DD-RSH-CAM run on Y₃Al₅O₁₂ garnet, Mo(Al), site 16a, first coordination shell 6 × O, average site–O distance 1.92 Å (remark: this charge state isn't settled) finished: distance between Mo and its nearest neighbor O in the -3 charge state = 2.16 angstrom, off-center displacement of Mo (charge state -3) = 0.38 angstrom
r2SCAN run on polar orthorhombic HfO₂ in No. 29, Mo(Hf) finished: distance between Mo and its nearest neighbor O in the -3 charge state = 2.08 angstrom, off-center displacement of Mo (charge state -3) = 0.63 angstrom, distance between Mo and its nearest neighbor O in the -4 charge state = 2.12 angstrom, off-center displacement of Mo (charge state -4) = 0.70 angstrom
HSE06 run on α-TeO2 in P41212, Mo on Te's site finished: distance between Mo and its nearest neighbor O in the +2 charge state = 1.69 angstrom, off-center displacement of Mo (charge state +2) = 0.14 angstrom, distance between Mo and its nearest neighbor O in the 0 charge state = 1.68 angstrom, off-center displacement of Mo (charge state 0) = 0.23 angstrom, distance between Mo and its nearest neighbor O in the -1 charge state = 1.68 angstrom, off-center displacement of Mo (charge state -1) = 0.16 angstrom
DD-RSH-CAM run on HfSiO4 in I41/amd, interstitial Mo finished: distance between Mo and its nearest neighbor O in the +6 charge state = 1.70 angstrom, distance between Mo and its nearest neighbor O in the +5 charge state = 1.71 angstrom, distance between Mo and its nearest neighbor O in the +3 charge state = 2.00 angstrom, distance between Mo and its nearest neighbor O in the +2 charge state = 2.07 angstrom, distance between Mo and its nearest neighbor O in the +1 charge state = 2.13 angstrom, distance between Mo and its nearest neighbor O in the 0 charge state = 2.16 angstrom